Computed values

Calculations on single-layer In2Se3 (α-In2Se3 prototype) (at +2% biaxial strain, in a form that is polar, but stacked as AbBaC, on the polar form's lattice) with r²SCAN (remark: not checked against measurements) yield a relative energy (polar phase set to zero) of 4.27 meV per 5-atom cell.
Calculations on interstitial H in amorphous In-Ga-Zn oxide (In:Ga:Zn = 2:1:1) (171-atom sample no. 1, Fermi level at the conduction band minimum, against ½H2) with HSE (remark: a learned potential made the glass; the activation energy is too high, to judge by measurements) yield an E_f + Em (lowest formation energy, long-range migration barrier), q = +1 of 0.11 eV.
Calculations on the reaction MoO(NH2)(g) + e⁻ → Mo(NH2)⁺(g) + O(g) + 2e⁻ with B2GP-PLYP-D3(BJ)//ωB97X-D3(BJ) (remark: not checked against measurements) yield a reaction threshold energy from thermochemistry at 0 K of 13.48 eV.
Calculations on the gas-phase dipolar dissociation e⁻ + Ge(SiCl3)Cl3 → GeCl3⁻ + SiCl3⁺ + e⁻ with B2GP-PLYP-D3(BJ)//ωB97X-D3(BJ) (remark: not checked against measurements) yield a reaction threshold energy from thermochemistry at 0 K of 7.01 eV.
With HSE, we obtain for Zn in an interstitial position in cubic AlSb (remark: a lower state may be missing; this method missed its lab check on levels) a zero-phonon line (ZPL) for electron capture at q = +1 of 1.14 eV, a Franck–Condon shift for electron capture at charge +1 of 0.07 eV, a PL peak position for radiative electron capture by the +1 charge state of 1.07 eV and a full width at half maximum of the emission band at room temperature for electron capture at charge +1 of 0.14 eV.
Calculations on cyclo[CCH(O)CH2CH2CCHCH2CH]* on Ir(111) with r²SCAN+rVV10//rev-vdW-DF2 (remark: the same calculation in rev-vdW-DF2 missed its lab check) yield an E_f [H2O(g)/CH4(g)/H2(g) reference] of 7.33 eV.
Calculations on a vacuum-separated Hf0.5Zr0.5O2 (011) slab containing 8 cation planes and constructed from the non-centrosymmetric orthorhombic structure (space group Pca2_1) (c as the polar axis, Hf layers alternating with Zr layers, each surface carrying 5 adsorbed H2O per 37 Å²) with r²SCAN+rVV10 (remark: not checked against measurements) yield a mean Bader charge of H2O bound to no cations (at the polarization's negative face) of 0.00 e, a ⟨d(M–H2O)⟩ for H2O bound to 1 cation on the P− face of 2.25 Å and an average Bader charge of H2O coordinated to 1 cation on the negatively polarized surface of 0.01 e.
With RPBE//r²SCAN+rVV10, we obtain for the reaction F(g) → F(surface) on Cu(110) surface carrying 1.4 adsorbed fluorine atoms per nm², with no termination before adsorption (0.72 nm^2 surface supercell) (remark: r2SCAN+rVV10 missed its lab check) an average reaction energy from zero to this coverage of -3.86 eV.
With optB88-vdW//rev-vdW-DF2, we obtain for the Al(N(CH3)2)(C2H5) adsorbate on a γ-TiAl(110) slab with a terminating Al layer (remark: the same calculation in rev-vdW-DF2 missed its lab check) a formation energy relative to Al(s), CH4(g), NH3(g) and H2(g) of 0.95 eV.
Calculations on dissociative electron attachment to gas-phase Rh(CO) giving Rh⁻ + CO with ωB97M-V//ωB97X-D3(BJ) (remark: not checked against measurements; an atom's spin-orbit lowering may be too small) yield a reaction threshold energy from thermochemistry at 0 K of 1.15 eV.
Calculations on the etch step (*O)2SiF2 + HF(g) + H2O(g) → (*O)SiF3 + *OH + H2O(g) (HF breaking the Si-O back bond, with H2O as the proton's relay; once the site has reacted with 1 HF) on α-cristobalite SiO2(101) with 4.9 F atoms per nm² (1.63 nm^2 surface supercell) with RPBE//r²SCAN+rVV10 (remark: not checked against measurements) yield a ΔEco-ads of the two molecules prior to reaction (negative means binding) of -0.31 eV, a net reaction energy including product desorption, relative to the separated reactants of 0.13 eV, a ΔE (separated reactants → separated products, best site) of -0.29 eV and a ΔE from separated reactants to adsorbed products, prior to desorption of -0.03 eV.
With rev-vdW-DF2, we obtain for the reaction SiHI* → SiI* + H* on Ni/Si-terminated NiSi(010) (axes b < a < c) a d(Si–H) at the transition state for the bond being cleaved of 2.44 Å, a magnitude of the TS imaginary frequency with the slab atoms held fixed of 332 1/cm, a Bader charge on the adsorbate in the transition state (net) of 0.01 e and a ZPE correction to Ea,fwd of -0.06 eV.
With r²SCAN+rVV10//rev-vdW-DF2, we obtain for the surface reaction CH2CHCCH* → CHCHCCH* + H* on the Si-terminated IrSi(011) surface (axes b < a < c) (remark: not checked against measurements) a surface reaction energy ΔE, each adsorbate in its own cell of -0.02 eV.
Calculations on the recoil ejection of SiH from the surface of Si(110):H (1 H on each outermost Si) (center-of-mass impulse on SiH along the outward normal, with its Si atom 1.22 Å below the highest atom and 3 Si-Si bonds to the substrate, cell area 1.25 nm², T = 0 K) with r²SCAN+rVV10 on r²SCAN geometries (remark: the same calculation in r2SCAN missed its lab check on differences between elements' cohesive energies) yield a frozen-geometry removal energy E_rem of neutral SiH of 7.47 eV.
With r²SCAN, we obtain for a free-standing 0.8 nm thick (100) film of CuAl2 (I4/mcm) (8 atomic layers, both faces Al-terminated and cut 1.09 Å above the next Al layer, with 3.5 F atoms/nm² adsorbed in an ordered layer on the top face) a relaxed interlayer distance between layers 1 and 2 from the top of 0.951 Å, a relaxed interlayer distance between layers 2 and 3 from the top of 0.834 Å and a relaxed interlayer distance between layers 3 and 4 from the top of 1.036 Å.
With HSE06 (relaxed in HSE06) + transition-state theory with r²SCAN prefactors, we obtain for O vacancy in amorphous In–Ga–Zn–O with a cation ratio In:Ga:Zn of 2:1:2 (number of atoms: 161, sample index: 6) (remark: a learned potential made the glass; not checked against measurements; the highest saddle's energy is only estimated; corrected for the glass's own relaxation) an activation energy of diffusion for the defect in the +2 charge state, 100–400 °C of 1.64 eV and a base-10 logarithm of the diffusivity prefactor D0 in cm²/s in the +2 charge state, 100–400 °C of -1.7.